First-principles data

r2SCAN+rVV10 with HSE06 band edges predicts that Mg(In) in indium aluminum antimonide (In3AlSb4) (P-43m) (in the growth regime where the defect forms most readily) has a formation energy for E_F in the middle of the band gap of 0.30 eV.
HSE06 hybrid DFT gives La(Ca) in barium calcium telluride (BaCa5Te6) (C2/m) (Wyckoff position 4g (0, 0.33, 0)) (remark: further charges may be stable) an ε(+/0) − E_v of 2.20 eV and an E_c − ε(+/0) of 0.06 eV.
r2SCAN+rVV10 gives a random alloy of Al0.733Mn0.267Sb (F-43m) an average first-neighbour Al–Sb interatomic distance of 2.67 Å and an average first-neighbour Mn–Sb interatomic distance of 2.68 Å.
r2SCAN with HSE06 band edges gives V(Mg) in calcium magnesium nitride (CaMg2N2) (P-3m1) an ε(-/2-) − E_v of 1.10 eV and an E_c − ε(-/2-) of 2.15 eV.
r2SCAN with HSE06 band edges gives H(i) in zinc beryllium selenide (ZnBeSe2) (I-42d) an ε(+/-) − E_v of 1.63 eV and an E_c − ε(+/-) of 1.98 eV.
r2SCAN+rVV10 with HSE06 band edges predicts that Cr on Cu's site in příbramite (CuSbSe2) (Pnma) has a number of unpaired electrons in the +1 charge state of 4 and a number of unpaired electrons in the 0 charge state of 5.
r2SCAN meta-GGA gives a (110) slab of Sr-Ag-Ga compound Sr5AgGa2 (I4/mcm) (top layer Sr2Ag2, then 2 Sr and, on the other side, top layer 2 Sr, then Ga) a γ_avg of 0.60 J/m2 and an average of the principal surface stresses (mean of both faces, tension positive) of 0.3 N/m.
HSE06 hybrid DFT gives Mg hopping between interstitial positions in gallium antimonide (GaSb) (F-43m) (zinc-blende, 2+ charge state) a migration barrier for 3D percolation of 0.67 eV.